La4Bi2O9 (P1), N_O, Wyck. 1a, frac. coords. 0.82 0.83 0.17 by r2SCAN with HSE06 band edges -> unpaired electrons (charge +3) 0.00, unpaired electrons (charge +2) 1, unpaired electrons (charge +1) 0.00, unpaired electrons (charge -1) 0.00
MoSeS (P-3m1), N on Se's site, in the growth that favours it most by r2SCAN+rVV10 with HSE06 band edges -> formation energy with Fermi level in mid gap 0.91 eV
Hf2ON2 (P1), C on O's site, site 1a at 0.22 0.74 0.21 by r2SCAN with HSE06 band edges (remark: further charges may be stable) -> zero phonon line (electron capture at charge -1) 1.68 eV, relaxation energy (electron capture at charge -1) 0.61 eV, mean phonon energy (electron capture at charge -1) 57 meV, lower bound on the Huang Rhys factor (electron capture at charge -1) 10.7, classical barrier to nonradiative capture (electron capture at charge -1) 0.47 eV, emission peak if radiative (electron capture at charge -1) 1.07 eV
SrMgSi (Pnma), neutral V_Mg, magnesium chemical potential at its upper limit by r²SCAN -> unrelaxed formation energy 1.94 eV, change of net moment 0.0 μB
Cr2XeF10 (001) (P-1), F-terminated, with CrF, F, F, Xe and F beneath by r2SCAN+U+rVV10 -> outer atoms move out from slab middle (F) -0.99 Å
chalcopyrite BeGeN2, Ge_N by r2SCAN with HSE06 band edges -> unpaired electrons (charge +3) 0.00, unpaired electrons (charge +2) 1, unpaired electrons (charge +1) 0.00, unpaired electrons (charge 0) 1, unpaired electrons (charge -1) 0.00
Ruddlesden–Popper La4Co3O10 (P21/c), (10-1) surface, ending in half a plane of Co over O by r²SCAN -> moment within spheres of topmost atoms (Co) 2.12 μB
rock-salt rubidium bromide, bromine vacancy diffusion, q=+1 by HSE06 -> migration barrier (one hop, over the shortest distance, 4.90 Å) 0.61 eV
β-Cs2I4O11, H_i by r2SCAN with HSE06 band edges -> transition level above valence band (+1/-1) 2.73 eV, transition level below conduction band (+1/-1) 1.60 eV
GdCoC (P42/mmc), (101) surface, ending in half a plane of Co over Gd by r²SCAN -> outer atoms move out from slab middle (Co) -0.59 Å
m-zirconia, Sr_Zr-Ga_Zr by PBE0 (remark: the host may rearrange around Ga_Zr–Sr_Zr(0); the host may rearrange around Sr_Zr(0)) -> binding energy (positive if they attract) (Ga_Zr(0) + Sr_Zr(0) → Ga_Zr–Sr_Zr(0)) 1.28 eV
CaSn3 (111) (Pm-3m), CaSn3-terminated, with CaSn3 beneath by r²SCAN -> surface energy 0.48 J/m²